Simulation summary

Q: What does optB88-vdW//rev-vdW-DF2 give for the reaction Rh(C2H4)2(acac)* + O* → Rh(CH3C(O)CHC(CH2)O)(C2H4)2* + OH* on Rh(111) precovered with 7.6 O per nm² (1.57 nm² cell, acac: acetylacetonate) (remark: the same calculation in rev-vdW-DF2 missed its lab check on clean surfaces' barriers; the layer has a lower arrangement that the search missed; the layer rearranges into a higher form than its reference, and a lower one may exist; the search may have missed a lower arrangement of the layer)?
A: The E_a relative to separately adsorbed reactants is 1.48 eV.

Q: What does optB88-vdW//rev-vdW-DF2 give for the reaction IrCp(CO)2* + O* → Ir(CO)2* + cyclo[CH(O)CHCHCHCH]* on Ir(111) precovered with 7.4 O per nm² (A = 1.61 nm²) (remark: the same calculation in rev-vdW-DF2 missed its lab check on clean surfaces' barriers; the barrier may be far too high, as the path may not begin at the reactant's lowest pose; the barrier may be too low, as DFT didn't follow the whole path; a lower path may have been missed; DFT didn't follow the whole path)?
A: The E_a relative to separately adsorbed reactants is 2.53 eV.

Q: What does r2SCAN+rVV10//rev-vdW-DF2 give for the reaction RuCl2(CO)3* + O* → RuCl2(CO)2* + CO2* on Ru(0001) precovered with 10.1 O per nm² (1.59 nm² cell) (remark: the same calculation in rev-vdW-DF2 missed its lab check on clean surfaces' barriers; the barrier may be too high, as the path starts above the reactants' lowest state; the barrier may be too low, as DFT didn't follow the whole path; a lower path may have been missed; DFT didn't follow the whole path)?
A: The E_a relative to separately adsorbed reactants is 2.14 eV.

Task: estimate the rev-vdW-DF2 result for the reaction Mo(C6H6)2* + O* → Mo(C6H6)* + cyclo[CH(O)CHCHCHCHCH]* on Mo(111) (remark: this method missed its lab check; the path may rise further; only an estimate, as no saddle converged).
Answer: E_a relative to separately adsorbed reactants 0.81 eV

Q: What does r2SCAN+rVV10//rev-vdW-DF2 give for HfF* + H* → Hf* + HF* on Hf/N-terminated HfN(100) (remark: the same calculation in rev-vdW-DF2 missed its lab check; freeing the products takes more than this barrier; a lower minimum lies just before the saddle; only an estimate, as no saddle converged; a reactant or product has no intact minimum)?
A: The E_a relative to separately adsorbed reactants is 2.98 eV.